When an unsupported orthorhombic TiO2(001) film (α-PbO2 type, Pbcn, 6 cation layers) (indexed on a 4.5 × 5.5 × 4.9 Å cell, bare) is calculated with one-shot HSE06 on r2SCAN+rVV10 orbitals and geometries (remark: not checked against measurements; these methods wrongly put other TiO2 phases below rutile), the energy above the bulk P42/mnm rutile phase is 291.9 meV per cation and the energy of the bulk counterpart above bulk rutile (P42/mnm) is -8.7 meV per cation.